The point defect Ga_Mg (site 1 of 4) in tetragonal Mg9In2Al (space group P4/mmm, tetragonal) (1 in 36) was studied in LDA, where its DOS within ~0.4 eV of EF equals 0.392 states/eV per atom.
Within HISS, the neutral point defect Sb_As (site 2 of 2) in monoclinic InAl4As2Sb3 (space group Cm, monoclinic) (30-atom cell) is found to have a calculated widest band gap in the vicinity of the Fermi level of 1.745 eV and a calculated HOMO-LUMO energy gap ΔEHL of 1.745 eV.
orthorhombic VWIrRh5 (space group Amm2, orthorhombic) was studied in rVV10 (remark: doubtful: it includes the strain energy of another functional's geometry), where its ΔHf equals -0.31 eV per atom.
Within optB88-vdW, a neutral N interstitial in CaRh2 (space group Fd-3m) (24-atom cell, Ca-rich) (remark: doubtful: it includes the strain energy of another functional's geometry) is found to have an energy of formation of 0.29 eV.
LaNi6Si4 (space group P-6m2) was studied in TM, where its DOS within ~0.4 eV of EF equals 0.581 states/eV per atom.
Within PBEsol, the neutral point defect V_Ca in monoclinic Sr2CaSnTe4 (space group P2/m, monoclinic) (32-atom cell, from the pure elements) is found to have an energy of formation of 5.30 eV.
Within vdW-DF-cx, the (101) surface of tetragonal Sc3Ir2Ni (space group P4/mmm, tetragonal) (12.0 Å film) is found to have a work function φ of 2.69 eV.
Within rVV10, a 2D slab of diindium pentatelluride(II) (3 layers) is found to have a cleavage energy Ecl of 0.40 J/m².